First-principles data

We ran r²SCAN on AgNbMoO6 (P21) and found that its density is 5.66 g/cm³, its energy above competing phases is 25 meV/atom and its cohesive energy is 5.63 eV/atom.

We ran r²SCAN on BaPbF6 (P-1) and found that its density is 6.23 g/cm³, its energy above competing phases is 23 meV/atom and its cohesive energy is 4.21 eV/atom.

We ran r²SCAN on C$_{2}$MoZr (R$\bar{3}$m) and found that its density is 7.62 g/cm³, its energy above competing phases is 103 meV/atom, its cohesive energy is 7.12 eV/atom and its states at Fermi level is 0.31 per eV per atom.

When γ-InSe is calculated with optB86b-vdW, the density is 5.42 g/cm³ and the energy above competing phases is -16 meV/atom. When InSe (R3m) is measured, the density is 5.53 g/cm³ (rhombohedral).

When F$_{6}$Li$_{3}$U (P4mm) is calculated with r2SCAN+U, the density is 5.17 g/cm³ and the energy above competing phases is 96 meV/atom.

We ran r2SCAN+rVV10 on RuRhSb2 (Pmc21) and found that its density is 10.16 g/cm³, its energy above competing phases is -13 meV/atom, its cohesive energy is 4.92 eV/atom and its states at Fermi level is 0.21 per eV per atom.

When Li2MgH4 (I4/mmm) is calculated with r2SCAN+rVV10, the density is 1.07 g/cm³, the energy above competing phases is 36 meV/atom and the cohesive energy is 2.41 eV/atom.

When Ag$_{3}$Pd (I4/mmm) is calculated with r²SCAN, the density is 10.77 g/cm³, the energy above competing phases is -6 meV/atom, the cohesive energy is 3.25 eV/atom and the states at Fermi level is 0.27 per eV per atom.

We ran r²SCAN on CN$_{2}$Sr (I4/mcm) and found that its density is 3.80 g/cm³, its energy above competing phases is 30 meV/atom and its cohesive energy is 5.70 eV/atom.

When BaPtSn3 (Pm-3m) is calculated with r²SCAN, the density is 7.43 g/cm³, the energy above competing phases is 511 meV/atom, the cohesive energy is 3.72 eV/atom and the states at Fermi level is 0.61 per eV per atom.

We ran r²SCAN on Al$_{4}$Sr (I4/mmm) and found that its density is 2.92 g/cm³, its energy above competing phases is -76 meV/atom, its cohesive energy is 3.49 eV/atom and its states at Fermi level is 0.25 per eV per atom. In the lab, Al4Sr (I4/mmm) shows a density of 2.948 g/cm³ (X-ray density).

We ran r²SCAN on MgHg (Pm-3m) and found that its density is 9.09 g/cm³, its cohesive energy is 1.31 eV/atom and its states at Fermi level is 0.311 per eV per atom.

When CsPd$_{2}$RhSb$_{2}$ (P$\bar{3}$m1) is calculated with GGA-PBEsol, the density is 7.75 g/cm³ and the states at Fermi level is 0.35 per eV per atom.

When marcasite-type OsSb$_{2}$ (spin-unpolarized) is calculated with r2SCAN+rVV10, the density is 11.19 g/cm³ and the cohesive energy is 4.79 eV/atom. In experiments on OsSb2 (loellingite, Pnnm), the density is 11.291 g/cm³.

When CaCuLi$_{6}$ (P4/mmm) is calculated with r²SCAN, the density is 1.44 g/cm³, the energy above competing phases is 95 meV/atom, the cohesive energy is 1.86 eV/atom and the states at Fermi level is 0.44 per eV per atom.

We ran r²SCAN on Cd$_{2}$Cs$_{2}$O$_{12}$W$_{3}$ (P3) and found that its density is 5.17 g/cm³ and its cohesive energy is 5.33 eV/atom.